Computed values

At the DFT (PBE) level, Li2TiNiAl4 in P4/mmm shows a mass per unit volume of 3.29 g/cm^3, an energy relative to the most stable decomposition products of 75 meV atom⁻¹, an E_coh of 3.70 eV per atom and a density of states at the Fermi energy of 0.39 per eV per atom.

According to DFT (r2SCAN), BaTaVO6 in Pc (remark: without LO-TO splitting) has a maximum zone-center phonon frequency (no LO-TO splitting) of 876 cm-1.

At the DFT (r2SCAN) level, (H3O)LiSO4 in P1 shows an ε∞ of 2.18, a lowest optical phonon frequency at Γ of 76 cm-1 and a highest zone-centre vibrational frequency including the LO shift of 2974 cm-1.

At the DFT (r2SCAN) level, Ba2PtAu in Amm2 shows a total magnetic moment per atom of 0.00 Bohr magnetons per atom.

According to DFT (r2SCAN), ScTiN2 in P4/mmm has a V/N of 10.3 A^3/atom.

According to r²SCAN+U, NiCoOF3 in Cm has a total magnetic moment per atom of 0.00 Bohr magnetons per atom.

At the DFT (r2SCAN) level, Rh2CoSn in I4/mmm shows a calculated bandgap energy of 0.00 eV.

At the DFT (r2SCAN) level, Bi2CdS4 in C2/m shows a total magnetic moment per atom of 0.00 Bohr magnetons per atom.

At the DFT (r2SCAN) level, RbAuBr3 in C2/m shows an ε∞ of 9.88.

At the DFT (r2SCAN) level, Cs4(N3)3Br in P4_2/mmc shows an E_form of -0.45 eV per atom.

At the a switching path (energies and Berry phases in r²SCAN) level, tungsten(VI) oxide in Amm2 shows an intrinsic coercive electric field Ec of 7.5 MV/cm.

At the DFT (r2SCAN) level, LaPrC4 in P4/mmm shows a V/N of 16.8 A^3/atom.

At the an optimally tuned hybrid (PBE-based, with a spin-orbit correction) level, LiCdAsS3 in Cc shows a calculated difference between the minimum direct gap and the fundamental gap with the optimally tuned hybrid functional of 0.07 eV.

At the DFT (r2SCAN) level, CsAc2CuSeS3 in Cmcm shows a V/N of 30.5 A^3/atom.

At the optB86b-vdW level, GeBrCl4 in P-3 shows a total magnetic moment per atom of 0.00 Bohr magnetons per atom.

According to hybrid DFT (HSE06), Mg3ScPS3 in P4/mmm has a calculated bandgap energy of 0.26 eV.